monoclinic zirconium dioxide, defect pair of a Ga-on-Zr substitution and a Ta-on-Zr substitution, charge +1, spin 1/2, about C1 symmetry, nucleus: Ta with 7 O at 1.95 to 2.26 Å, part of the defect, 4.1 Å from the atom with the most spin; PBEsol on HSE06 geometries (remark: transition-metal guests' couplings missed their lab check; a lower, rearranged state exists; the isotropic part lacks core polarization); tantalum-181 axial hyperfine constant (A∥ − a)/2 0.24 MHz
orthorhombic hafnia (Pca21), defect pair of an Al-on-Hf substitution and a Ta-on-Hf substitution, charge -1, spin 1/2, about C1 symmetry, nucleus: Ta with 7 O at 1.97 to 2.33 Å, part of the defect and with the most spin; HSE (remark: transition-metal guests' couplings missed their lab check; the electron may be partly the host's own; the orbital term is left out, and may be large; the isotropic part lacks core polarization; in a test radical the isotropic part was over 25% off the all-electron value); tantalum-181 axial hyperfine constant (A∥ − a)/2 -78.3 MHz